At the rev-vdW-DF2//r2SCAN+rVV10 level, the reaction Ga* + 3 F* + CO(g) → Ga vacancy + GaF3(CO)(g) at a top Ga atom (originally bonded to 3 F and 2 O) on fluorinated β-Ga2O3(010), θ(F) = 11.6 nm⁻² (1.37 nm² surface cell) (remark: not checked against measurements; the surface is metastable, as it has a lower form) shows a ΔE_overall per atom removed of 3.49 eV.
According to RPBE//r2SCAN+rVV10, the reaction Al* + 3 F* + 3 HI(g) → Al vacancy + AlI3(g) + 3 HF(g) at a top Al atom (originally bonded to 3 O and 3 F) on fluorinated α-Al2O3(0001) with 15.3 F/nm² (1.37 nm² surface cell) (remark: r2SCAN+rVV10 missed its lab check on which materials etch) has a ΔE_overall per atom removed of 3.27 eV.
According to RPBE//r2SCAN+rVV10, the reaction Zn* + 2 Hdmae(g) → Zn vacancy holding 2 H + Zn(dmae)2(g) (dmae = 2-dimethylaminoethoxide) at a top Zn atom (originally bonded to 3 O) on wurtzite-type ZnO(10-10), clean surface (1.34 nm² surface cell) (remark: r2SCAN+rVV10 missed its lab check on which materials etch) has a ΔE_overall per atom removed of -0.06 eV.
At the r2SCAN+rVV10 level, the etch reaction ZrF4(s) + HCOOH(g) → ZrF3(HCOO)(g) + HF(g) of ZrF4 bulk in C2/c shows a ΔE_overall per atom removed of 2.80 eV.
At the HSE06-D3(BJ)//r2SCAN+rVV10 level, the etch reaction InF3(s) + 2 C2H6(g) → InF(C2H5)2(g) + 2 HF(g) of InF3 bulk in R-3c (remark: only r2SCAN+rVV10 has a lab check's verdict) shows a ΔE_overall per atom removed of 4.55 eV.
According to ωB97M-V//r2SCAN+rVV10, the reaction Al* + 3 F* + 2 SiCl4(g) → AlFCl2(g) + 2 SiFCl3(g) at the added Al atom (originally bonded to 5 F) on defective α-AlF3(01-12) surface with one AlF3 added as an ad-unit (1.92 nm² surface cell) (remark: r2SCAN+rVV10 missed its lab check on which materials etch) has a ΔE_overall per atom removed of 2.70 eV.
At the r2SCAN+rVV10 level, the reaction Hf* + 4 F* + SiI4(g) → Hf vacancy + HfF3I(g) + SiFI3(g) at a top Hf atom (originally bonded to 6 F) on HfF4(100) (1.52 nm² surface cell) (remark: this method missed its lab check on which materials etch) shows a ΔE_overall per atom removed of 3.39 eV.
At the HSE06-D3(BJ)//r2SCAN+rVV10 level, the reaction Hf* + 4 F* + 2 Si(CH3)3(OCH3)(g) → Hf vacancy + HfF2(OCH3)2(g) + 2 SiF(CH3)3(g) at a top Hf atom (originally bonded to 6 F) on HfF4(100) (1.52 nm² surface cell) (remark: r2SCAN+rVV10 missed its lab check on which materials etch) shows a ΔE_overall per atom removed of 2.92 eV.
At the r2SCAN+rVV10 level, the etch reaction NiF2(s) + HCl(g) → NiFCl(g) + HF(g) of NiF2 bulk in P42/mnm shows a ΔE_overall per atom removed of 2.97 eV.
At the RPBE//r2SCAN+rVV10 level, the reaction Ru* + 2 HCOOH(g) → Ru(HCOO)2(g) + H2(g) at the added Ru atom (originally bonded to 3 Ru) on Ru(0001) with an adatom (1.57 nm² cell) (remark: not checked against measurements; its electronic state is in doubt) shows a ΔE_overall per atom removed of 1.69 eV.
According to rev-vdW-DF2//r2SCAN+rVV10, the etch reaction ZnCl2(s) + 2 CH4(g) → Zn(CH3)2(g) + 2 HCl(g) of ZnCl2 bulk in Pna21 (remark: only r2SCAN+rVV10 has a lab check's verdict) has a ΔE_overall per atom removed of 4.20 eV.
At the r2SCAN+rVV10 level, the etch reaction MgO(s) + 2 HCl(g) + PMe3(g) → MgCl2(PMe3)(g) + H2O(g) of MgO bulk in Fm-3m shows a ΔE_overall per atom removed of 0.32 eV.
At the RPBE//r2SCAN+rVV10 level, the reaction Mn* + 2 Cl* + Hhfac(g) → Mn vacancy + MnCl(hfac)(g) + HCl(g) at a top Mn atom (originally bonded to 5 Cl) on MnCl2(10-14) (1.58 nm² surface cell) (remark: r2SCAN+rVV10 missed its lab check on which materials etch) shows a ΔE_overall per atom removed of 1.09 eV.
At the RPBE//r2SCAN+rVV10 level, the reaction Zr* + 4 F* + 4 Zn(C2H5)2(g) → Zr vacancy + Zr(C2H5)4(g) + 4 ZnF(C2H5)(g) at a top Zr atom (originally bonded to already come out onto the surface, 6.4 Å from its site, and has 6 F) on surface-fluorinated monoclinic ZrO2(-111) (F coverage: 18.0 atoms/nm²) (rebuilt surface structure, A_cell = 1.33 nm²) (remark: r2SCAN+rVV10 missed its lab check on which materials etch; the surface has many rebuilt forms, and lower ones may exist; the surface is metastable, as it has a lower form) shows a ΔE_overall per atom removed of 6.12 eV.
According to r2SCAN+rVV10, the reaction Ni* + 2 Cl* + H2O(g) → Ni vacancy + NiCl(OH)(g) + HCl(g) at a top Ni atom (originally bonded to 5 Cl) on NiCl2(10-14) (1.44 nm² surface cell) (remark: this method missed its lab check on which materials etch) has a ΔE_overall per atom removed of 4.23 eV.
According to rev-vdW-DF2//r2SCAN+rVV10, the etch reaction CuCl2(s) + 2 NH3(g) → CuCl2(NH3)2(g) of CuCl2 bulk in C2/m (remark: only r2SCAN+rVV10 has a lab check's verdict) has a ΔE_overall per atom removed of -0.42 eV.